DFT results

HfO2 (monoclinic, (010) orientation) between TiN(001) electrode layers, O atom (bonded to 1 Al at 1.77 Å, 1 Hf at 1.99 Å and 1 Ti at 2.04 Å; bonded to the added Al; 2.0 Å into the monoclinic HfO2(010) from the electrode's outer plane) at Al on Hf's site (3.3 Å into the monoclinic HfO2(010) from the electrode's outer plane) in a stack
functional: PBEsol ΔSCF on r²SCAN geometries
remark: atoms' shifts narrowly missed their lab check; one small model of the interface; the stack has a lower, rebuilt form
O 1s core-level shift relative to the same atom in the defect-free structure: -0.26 eV
initial-state component of the O 1s CLS vs. the same atom in the defect-free cell: -0.41 eV
core-hole screening contribution to the O 1s shift with respect to the same atom in the absence of the defect: 0.15 eV

In-Zn-O in the amorphous phase (In:Zn at. ratio 1:1), O atom (neighbours Zn at 2.03 Å (which has 4 O), In at 2.18 Å (4 O), In at 2.42 Å (5 O), In at 2.42 Å (6 O); 2.07 Å from the defect) at an O vacancy (charge +2; the missing O was bonded to 1 In and 2 Zn; nearest metals Zn at 2.0 Å, Zn at 2.1 Å, In at 2.2 Å, Zn at 3.4 Å and Zn at 3.6 Å)
functional: r²SCAN ΔSCF
remark: not checked against measurements; a learned potential made the glass; without the cell's charged background, about 0.2 eV higher per unit of positive charge
core-electron binding energy shift ΔCEBE of O 1s from the O mean in the defect-free film: 0.18 eV

adsorbate-free Si(111) (2×2) surface with adatoms and rest atoms, O atom (bonded to H and C, and to Si of the surface) of intact adsorbed MeOH, coverage = 0.65/nm2
functional: PBEsol ΔSCF on r²SCAN+rVV10 geometries
remark: not checked against measurements; the real surface's full reconstruction is left out; less sure, as electrons probably drifted into a level that the hole pulls down
O 1s core-electron binding energy shift (ΔCEBE) relative to O bonded to H and C in an isolated methanol molecule: 0.63 eV

Ru(0001)-p(2×2)-O (θ = 1/4, hcp sites), O atom (bonded to S, and to Ru of the surface) of intact adsorbed SO2, coverage = 0.99/nm2
functional: PBEsol ΔSCF on r²SCAN+rVV10 geometries
remark: not checked against measurements
O 1s BE shift (after adding the work function of the surface without adsorbates, reference: O attached to S in SO2 vapor): -4.13 eV

In-Ga-O in the amorphous phase (In:Ga at. ratio 2:1), O atom (neighbours Ga at 1.92 Å (which has 4 O), In at 2.23 Å (6 O), In at 2.27 Å (5 O), In at 2.40 Å (6 O); 2.77 Å from the defect) at an O vacancy holding one H (charge +1; as H on metal; the missing O was bonded to 1 In and 2 Ga; nearest metals Ga at 1.9 Å, Ga at 2.5 Å, In at 2.6 Å, In at 2.9 Å and Ga at 3.6 Å)
functional: HSE06 ΔSCF on r²SCAN geometries
remark: not checked against measurements; a learned potential made the glass; without the cell's charged background, about 0.2 eV higher per unit of positive charge
core-electron binding energy shift ΔCEBE of O 1s from the O mean in the defect-free film: 0.69 eV

W(110)–amorphous Al2O3–W(110) junction with O added at an areal density of 6.2 nm⁻², added O atom (bonded to 1 Al at 1.82 Å and 3 W at 2.02 to 2.36 Å; 1.3 Å outside the electrode's outer plane) at interstitial O (1.3 Å outside the electrode's outer plane) in a stack
functional: LAK ΔSCF on r²SCAN geometries
remark: atoms' shifts narrowly missed their lab check; one small model of the interface; the stack has a lower, rebuilt form; the shift's zero is unsure by a few tenths of an eV
O 1s binding energy minus its average over sites 3 to 5.5 Å from the metal in amorphous Al2O3 without the defect: -0.92 eV

amorphous multicomponent oxide with In, Ga and Zn cations in a mole ratio of 2:3:1, O atom (neighbours Ga at 1.82 Å (which has 4 O), Ga at 1.84 Å (4 O), In at 2.25 Å (6 O)), quenched structure 3, no defects
functional: r²SCAN ΔSCF
remark: not checked against measurements; a learned potential made the glass
core-electron binding energy shift ΔCEBE of O 1s from the O mean in the defect-free film: 0.04 eV

amorphous In-Ga oxide (In:Ga = 3:1), O atom (neighbours Ga at 1.86 Å (which has 4 O), In at 2.07 Å (6 O), In at 2.09 Å (6 O); 2.92 Å from the defect) at an O vacancy (charge +2; the missing O was bonded to 4 In; nearest metals In at 2.5 Å, In at 2.6 Å, In at 2.7 Å, In at 2.8 Å and Ga at 2.9 Å)
functional: LAK ΔSCF on r²SCAN geometries
remark: not checked against measurements; a learned potential made the glass; without the cell's charged background, about 0.2 eV higher per unit of positive charge
core-electron binding energy shift ΔCEBE of O 1s from the O mean in the defect-free film: -0.11 eV